{"compound": "AlN(10-10), with one NH2 on each top Al and one H on each top N", "system": "surface N atom (bonded to 2 H and Al, and to Hf of the adsorbate; donating an H bond to N; 0.1 Å above the adsorbate-free surface's top heavy atom) beside the adsorbed product of the step N-H* + Hf(NEtMe)4 → N-Hf(NEtMe)3* + HNEtMe, coverage 1.08 per nm²", "method": "HSE06 ΔSCF on r²SCAN+rVV10 geometries", "remark": "its lab check passed, but had no case like this; the product may have lower forms", "N 1s core-electron binding energy (CEBE) from the adsorbate-free substrate's vacuum level on a scale anchored to one measured line [eV]": 402.28, "ΔBE(N 1s) vs. the substrate peak [eV]": 1.34}
{"compound": "pristine (0001) facet of β-phase Si3N4", "system": "surface N atom (bonded to 2 Si, and to Si of the adsorbate; 0.2 Å below the adsorbate-free surface's top heavy atom) beside intact adsorbed SiCl4, adsorption density 0.67 nm⁻²", "method": "HSE06 ΔSCF on r²SCAN+rVV10 geometries", "remark": "its lab check passed, but had no case like this; the surface is metastable, as it has a lower form; at best metastable, as a reacted form is lower", "N 1s core-electron binding energy (CEBE) from the adsorbate-free substrate's vacuum level on a scale anchored to one measured line [eV]": 403.79, "ΔBE(N 1s) vs. the substrate peak [eV]": 1.14}
{"compound": "amorphous SiO2 with a surface OH density of 4.1 nm⁻²", "system": "N atom (in C16H41HfN4; bonded to 2 C and Hf; N-C 1.46 Å, N-Hf 2.01 Å) of reacted Hf(NEt2)4 (turned into C16H41HfN4 (with H from the slab, on O)), adsorption density 0.34 nm⁻²", "method": "HSE06 ΔSCF on r²SCAN+rVV10 geometries", "remark": "its lab check passed, but had no case like this; one small patch, and a learned potential made the glass; the surface is metastable, as it has a lower form; other products may be lower", "N 1s core-electron binding energy (CEBE) from the adsorbate-free substrate's vacuum level on a scale anchored to one measured line [eV]": 402.88}
{"compound": "bare TiN(100)", "method": "PBEsol ΔSCF on r²SCAN+rVV10 geometries", "remark": "its lab check passed, but had no case like this", "bulk N 1s binding energy (interior line, referenced to the Fermi level, calibrated to one measured line) [eV]": 397.43}
{"compound": "amorphous HfO2 with a surface OH density of 6.7 nm⁻²", "system": "N atom (in C8H25N4Zr; bonded to H, 2 C and Zr; donating an H bond to O) of reacted Zr(NMe2)4 (turned into C8H25N4Zr (with H from the slab, on Hf and O)), adsorption density 0.84 nm⁻²", "method": "HSE06 ΔSCF on r²SCAN+rVV10 geometries", "remark": "its lab check passed, but had no case like this; one small patch, and a learned potential made the glass; other products may be lower", "N 1s core-electron binding energy (CEBE) from the adsorbate-free substrate's vacuum level on a scale anchored to one measured line [eV]": 404.40}
{"compound": "amorphous InGaZnO4 with a surface OH density of 6.9 nm⁻²", "system": "N atom (bonded to 3 Si; accepting an H bond from O) of intact adsorbed trisilylamine, adsorption density 0.86 nm⁻²", "method": "HSE06 ΔSCF on r²SCAN+rVV10 geometries", "remark": "its lab check passed, but had no case like this; one small patch, and a learned potential made the glass; the surface is metastable, as it has a lower form; at best metastable, as a reacted form is lower", "N 1s core-electron binding energy (CEBE) from the adsorbate-free substrate's vacuum level on a scale anchored to one measured line [eV]": 402.27}
{"compound": "(2×2)-O/Ru(0001) (0.25 ML, hcp hollow)", "system": "N atom (in C6H18HfN3; bonded to 2 C and Hf, and to Ru of the surface) of the adsorbed product of the step Hf(NMe2)4 → Hf(NMe2)3* + NMe2*, adsorption density 0.99 nm⁻²", "method": "r²SCAN ΔSCF on r²SCAN+rVV10 geometries", "remark": "its lab check passed, but had no case like this; the product may have lower forms", "N 1s core-level binding energy relative to EF (calibrated against one experimental peak) [eV]": 398.19}